A hafnium–oxygen divacancy in HfSiO4 in #141 (in its lowest form at each charge) was studied in HSE06 (remark: not checked against measurements), where its defect relaxation volume in charge state -2 at E_F = E_VBM equals 9.8 Å³, its ΔV_rel (q = -2, E_F = E_C) equals 1.9 Å³, its change in formation energy per unit tensile biaxial strain in the (001) plane for charge state -2 with the Fermi level at the valence band maximum equals -105 meV/%, its lowest slope of formation energy vs. tensile strain among defect orientations, uniaxial stress along [100], charge -2, Fermi level at the valence band maximum equals -86 meV/% and its maximum strain derivative of the defect formation energy over orientations, uniaxial tension along [100], charge state -2, Fermi level at the VBM equals -14 meV/%.
Within HISS, chlorine incorporated in place of oxygen in an amorphous oxide of In, Ga and Zn in the atomic ratio 1:4:1 (at an O site originally bonded to Ga at 1.82 Å, Zn at 1.96 Å, In at 2.08 Å) (remark: a learned potential made the glass; not checked against measurements; one site in one model; includes a lasting rearrangement of the glass) is found to have a charge-state transition level (-1/+1) under the CBM of -0.21 eV.
the second transition state in the aqueous cleavage of the Si-O bond of Si(OH)F2-OH by HF (3 further explicit waters, etchant at 1 mol/L, associative path; at this point: H transfer) was studied in B3LYP-D4/C-PCM, where its Si-O bond distance (bond to the leaving group) equals 1.698 Å and its magnitude of the imaginary wavenumber equals 396 cm-1.
Within r2SCAN-D4//ωB97X-D3(BJ), gaseous CMe4 (name: neopentane) is found to have an adiabatic ionisation energy of 9.60 eV.
Within harmonic transition-state theory on RPBE//rev-vdW-DF2, the reaction Mo(NH2)Cp2* → Mo(NH2)(Cp)* + (Cp)* on Mo/N-terminated β-Mo2N(001) is found to have a log10 of the forward rate coefficient in s⁻¹ at 200 °C of 5.4, a log10 of the forward rate coefficient in s⁻¹ at 300 °C of 6.7, a log10 of the forward rate coefficient in s⁻¹ at 400 °C of 7.6 and a base-10 logarithm of the per-site reverse rate constant in s⁻¹ at 300 °C and unit coverages of -0.4.
a Si dangling bond with three C neighbors and an added O atom near the polar 4H-SiC/SiO2 interface (0.8 Å into the 4H-SiC from interface 1, the Si face, (0001), of 4H-SiC against SiO2) was studied in r2SCAN (remark: one site in one model; shallow levels aren't counted; a lower structure may be missing; the passivant also bonds to other atoms; the defect moves or rebonds away from this site), where its stable charge state in the p-type limit (E_F at the top of the 4H-SiC valence band) equals 1 e and its equilibrium defect charge with E_F aligned to the bottom of the conduction band of 4H-SiC equals -1 e.
Within harmonic transition-state theory on optB88-vdW//rev-vdW-DF2, SiCl3I(a) → SiCl3(a) + I(a) on the Si-terminated (110) face of Mo3Si (remark: the same calculation in rev-vdW-DF2 missed its lab check on barriers; an adsorbed state has a lower form, perhaps behind a barrier; DFT didn't follow the whole path) is found to have a log10 of the forward rate coefficient in s⁻¹ at 200 °C of 11.2, a log10 of the forward rate coefficient in s⁻¹ at 300 °C of 11.4 and a log10 of the forward rate coefficient in s⁻¹ at 400 °C of 11.6.
Within DD-r2SCAN, interstitial H next to interstitial H in 4H-SiC in P63mc (in its lowest form at each charge) (remark: the pair may not be bound; not checked against measurements) is found to have a P_min (q = -2, E_F at VBM), lowest principal value of the elastic dipole tensor P_ij (P > 0 for expansion) of 3.7 eV, a middle eigenvalue of the elastic dipole tensor, charge state -2, E_F at the valence band maximum (positive for lattice expansion) of 4.7 eV and a highest principal component of the elastic dipole tensor, P_max (charge state -2, Fermi level at the valence band maximum, positive for expansion of the host) of 16.2 eV.
Within r2SCAN, an O atom (bonded to 2 In, 1 Ga and 1 Zn; to 2 In and 1 Zn without the defect; 2.82 Å from the defect) at an O vacancy holding two H (charge +2; as one H on metal and a hydroxyl; the missing O was bonded to 3 In and 1 Zn; nearest metals In at 2.1 Å, In at 2.1 Å, In at 2.6 Å, Zn at 2.7 Å and Ga at 3.2 Å) in amorphous InGaZnO4 (cooled at 3 K/ps) (remark: not checked against measurements; a learned potential made the glass; without the cell's charged background, about 0.2 eV higher per unit of positive charge; with the core hole its sign may differ) is found to have an initial-state O 1s core-level shift (CLS) from the mean O binding energy in the defect-free film of 0.05 eV and an initial-state O 1s core-level binding energy shift relative to the same atom in the defect-free structure of 0.08 eV.
Within r2SCAN+rVV10, a near-interfacial O-DB (backed by 2 Hf, H added) in the amorphous HfO2/1L-WSe2 stack (1.4 Å into the amorphous HfO2 from interface 2) (remark: one site in one model; a lower structure may be missing; not checked against measurements) is found to have a binding energy (positive if bound) relative to a free H atom (Fermi level at the VBM of monolayer WSe2) of 3.54 eV, a binding energy (positive if bound) relative to a free H atom (Fermi level at mid-gap of monolayer WSe2) of 2.83 eV and a binding energy (positive if bound) relative to a free H atom (Fermi level at the CBM of monolayer WSe2) of 2.13 eV.
Within r2SCAN, a single vacancy in C in #227 (net spin 3 μB at charge -1 and 2 μB at charge -2) (remark: from an extrapolated curve; such barriers missed their lab check, and real ones can be far lower) is found to have a ΔE_b for electron capture, q = -1 (classical, from potential energy curves along the configuration coordinate) of 0.03 eV.
gaseous SiH2(PMe3)⁺ (doublet, cation of: dihydrido(trimethylphosphine)silicon) was studied in ωB97X-D3(BJ), where its Hirshfeld partial charge on silicon equals 0.32 e, its Hirshfeld charge on each terminal H atom bonded to the central Si equals -0.03 e, its Hirshfeld charge on the trimethylphosphine ligand equals 0.74 e, its Hirshfeld atomic spin population of silicon equals 0.80, its Hirshfeld spin density on each terminal H of the central Si atom equals 0.04 and its Hirshfeld spin density on the trimethylphosphine ligand equals 0.12.
Within detailed balance with unit sticking on optB88-vdW//rev-vdW-DF2, CpH adsorbed on Si-terminated CoSi2(111) (remark: the same calculation in rev-vdW-DF2 missed its lab check on binding energies) is found to have a log10 of the desorption rate constant in s⁻¹ at 200 °C of 9.2, a log10 of the desorption rate constant in s⁻¹ at 300 °C of 10.8 and a log10 of the desorption rate constant in s⁻¹ at 400 °C of 11.9.
The etch step (*O)2SiF2 + H(g) → (*O)SiHF2 + *O• (H• breaking the Si-O back bond, from the Si side) on a-SiO2 with 4.1 F atoms/nm² (at a site with one Si that starts bonded to F at 1.56, F at 1.58, O at 1.60 and O at 1.61 Å, whose 1.60 Å bond breaks, 1.45 nm² cell) was studied in r2SCAN+rVV10 (remark: not checked against measurements; one patch of a glass that a learned potential made; one site of one small amorphous model; the surface is metastable, as it has a lower form), where its pre-reaction adsorption energy (negative = favorable) equals -0.05 eV and its reaction energy from separated reactants to product equals 1.84 eV.
gaseous MgH(NMe2) (name: (dimethylamido)hydridomagnesium) was studied in binary-encounter-Bethe (BEB) theory on Hartree-Fock orbitals with an ωB97M-V threshold (remark: not checked against measurements), where its peak total electron-impact ionisation cross-section equals 11.6 Å² and its electron energy at the ionization cross section maximum equals 66 eV.
the second transition state in the aqueous cleavage of the Si-O bond of Si(OH)3-OZr(OH)3 (a cluster model of a silicate of Zr) by HF with H3O⁺ (3 further explicit waters, etchant at 1 mol/L, its parts already together, associative path; at this point: 3 H transfers) was studied in ωB97M-V/SMD//B3LYP-D4, where its Wiberg bond index of the Si–O bond to the leaving group equals 0.57, its intrinsic atomic orbital partial charge on the central silicon atom equals 1.90 e and its IAO partial charge of the leaving oxygen atom equals -0.91 e.
Within rev-vdW-DF2, RuI2 adsorbed on CsCl-type RuSi(110) with Ru/Si termination is found to have a total net Bader charge summed over the adsorbate atoms of -0.87 e, a ΔΦ (after minus before adsorption) at one adsorbate per 0.97 nm² of -0.13 eV and an ω_max of the adsorbate (harmonic) of 239 cm-1.
Ta on W's site in 2H-WSe2 in P63/mmc was studied in r2SCAN+rVV10, where its net atomic charge of Ta from Bader analysis, defect charge state -1 equals 1.60 e.
Within LAK on r2SCAN geometries, Al-doped Si3Ge (P-4m2, 3.12% of Ge sites substituted, 3.8×10²⁰ cm⁻³) (ordered alloy, periodic array of neutral dopants, at the undoped r2SCAN lattice, no spin-orbit coupling) (remark: the same calculation in HSE06 missed its lab check) is found to have a calculated doped-minus-undoped band gap difference using the host-like band edges of -0.037 eV.
Within r2SCAN, an In atom (bonded to 5 O; 2.70 Å from the defect) at interstitial H (charge +1; as a hydroxyl; nearest metals Zn at 2.4 Å, Zn at 2.6 Å, Zn at 2.6 Å, In at 2.7 Å and Zn at 2.8 Å) in a-In-Zn-O (cation ratio In:Zn = 1:2) (remark: such values missed their lab check, which had only other elements; a learned potential made the glass) is found to have an indium-115 quadrupolar coupling C_Q of -283 MHz and a quadrupolar asymmetry of 0.56.
Within one-shot HSE06 on r2SCAN+rVV10 orbitals and geometries, a free-standing (001) slab of polar orthorhombic (Pca21) Hf0.5Zr0.5O2 with 6 cation layers (polar axis c, Hf and Zr in alternate planes, 1×2 cell, with 2 × (OH⁻ added on the positive face and H⁺ added on the negative face), doped with 2 Gd for Hf and 1 O vacancy per 53 Å² cell, dopants in the outermost cation layer at the polarization's positive face) (remark: not checked against measurements; includes a lasting rearrangement of the host) is found to have an energy to dissolve cubic bixbyite Gd2O3 in the host and precipitate monoclinic HfO2 of -0.347 eV per Gd.
An O atom (bonded to 2 Si at 1.61 to 1.63 Å with an angle of 166°; 1.6 Å from the defect's centre; 0.4 Å into the amorphous SiO2 from the interface) at a Si dangling bond (backed by two Si and one O) (charge 0; spin moment 1 μB; 0.8 Å into the Si0.75Ge0.25 from the interface) in a stack of SiO2-capped Si0.75Ge0.25(001) pseudomorphically strained to silicon was studied in r2SCAN ΔSCF on HSE06 geometries (remark: atoms' shifts narrowly missed their lab check; one small model of the interface; the alloy is an ordered stand-in; the mean of any spin-split line), where its O 1s CLS vs. the same atom with the defect absent equals -0.03 eV.
Within RPBE, an adsorbed Si atom on Si/Zr-terminated Zr2Si(101) (CuAl2 structure) (ideal cut, lowest-energy termination) (remark: not checked against measurements; this ideal face wouldn't be stable in equilibrium) is found to have an effective energy of formation at 300 °C with respect to the bulk stoichiometric crystal of -0.89 eV.
Within DD-r2SCAN, a N atom occupying an O lattice site in monoclinic HfO2 (in its lowest form at each charge) (remark: not checked against measurements) is found to have a defect relaxation volume in charge state -1 at E_F = E_VBM of 3.6 Å³, a ΔV_rel (q = -1, E_F = E_C) of 2.3 Å³, a change in formation energy per unit tensile biaxial strain in the (001) plane for charge state -1 with the Fermi level at the valence band maximum of -58 meV/% and a dE^f/dε under [100] uniaxial tension, charge state -1, E_F = E_V of -64 meV/%.
Within RPBE//rev-vdW-DF2, a (211)-oriented NbAl3 surface in #139 (outer planes as cut: Nb/Al/Al/Al at depths of 0.0/0.4/0.8/1.3 Å, axes: 3.8 × 3.8 × 8.6 Å) (remark: not checked against measurements) is found to have a γ_surf (at mid-range chemical potentials) of 2.3 J/m².
the tetragonal (P42/nmc) phase of ZrO2 with cation-site Al on 6.25% of cation sites and anion-site F on 3.12% of anion sites (stress-free, one quasi-random Zr30Al2O62F2 cell) was studied in HSE06 on r2SCAN+rVV10 geometries (remark: not checked against measurements), where its ΔE_HOMO relative to the polar Pca2_1 phase, aligned at the anions equals -0.09 eV and its ΔE_CBM vs polar Pca21 phase (anion alignment) equals 0.11 eV.
Hacac adsorbed on Al-terminated RuAl(100) (Hacac: acetylacetone (enol)) was studied in RPBE//rev-vdW-DF2 (remark: the same calculation in rev-vdW-DF2 missed its lab check; some starts fell apart, so it may be short-lived), where its adsorption energy E_ads (negative = bound) equals -1.34 eV and its ΔE_f (vs. CH4(g), H2O(g), H2(g)) equals 4.78 eV.
removal of one neutral chlorine atom from gaseous GaF2Cl⁻ to leave GaF2⁻ was studied in ωB97M-V//ωB97X-D3(BJ) (remark: not checked against measurements), where its energy of dissociation at 0 K equals 3.03 eV.
Within rev-vdW-DF2, the SiH3N(CH3)2* → N(CH3)2* + SiH3* reaction on silicon-terminated MnP-type RhSi(011) (axes b < a < c) (remark: this method missed its lab check; it probably has a faster way to split) is found to have an activation energy from the adsorbed reactant of 0.69 eV and a saddle-point energy with respect to the gaseous reactant of -1.07 eV.
Mo_i in Si-rich a-SiN:H with 13 at.% H (Fermi level at mid-gap) was studied in DD-PBE0 on r2SCAN geometries (remark: not checked against measurements; the glass is a bond-switching model; no lower charge was tried), where its lowest-energy charge state equals 0.00 e.
Within RPBE, diffusion of the W self-interstitial along the coincidence interface of tetragonal WSi2(110) with N-terminated TiN(111) (matched at 4:9 surface cells, rotated by 0.2°, TiN strained by 1.2% and 0.4%) (remark: the same calculation in r2SCAN missed its lab check; an idealized interface) is found to have a defect segregation energy with respect to bulk WSi2 (negative = bound) of -8.03 eV.
gaseous CoS (name: cobalt monosulfide) was studied in binary-encounter-Bethe (BEB) theory on Hartree-Fock orbitals with an ωB97M-V threshold (remark: not checked against measurements; Hartree-Fock's electronic state may differ from DFT's), where its peak total electron-impact ionisation cross-section equals 6.76 Å² and its electron energy at the ionization cross section maximum equals 64 eV.